Simulation summary

Within r²SCAN+SOC, Cu<sub>3</sub>In (I4/mmm) is found to have a DOS near E<sub>F</sub> (about ±0.2 eV) of 0.264 states/eV per atom and a mean magnitude of the group velocity on the Fermi surface of 12.79 10⁵ m/s.

Within HISS, the La<sub>4</sub>As<sub>2</sub>TeS (110) surface (Imma) (9.2 Å thick) (remark: doubtful) is found to have a DOS near E<sub>F</sub> (about ±0.2 eV) of 0.267 states/eV per atom.

Within HSE06, Fe<sub>2</sub>PtNi (I-4m2) is found to have a DOS near E<sub>F</sub> (about ±0.2 eV) of 0.414 states/eV per atom, a spin polarization near E<sub>F</sub> of -55.41 % and a maximum atom-resolved spin moment of 3.422 Bohr magnetons.

Within HISS, SrCu<sub>4</sub>Ga<sub>4</sub> (I4/m) is found to have a DOS near E<sub>F</sub> (about ±0.2 eV) of 0.136 states/eV per atom.